Calculated properties

- NbNi4 in R-3m: PBEsol density of electronic states g(E) within roughly 0.2 eV on either side of the Fermi level 1.563 states/eV per atom, electron spin polarization in an energy window around EF -52.96 %, highest spin moment of any atom 0.606 μ_B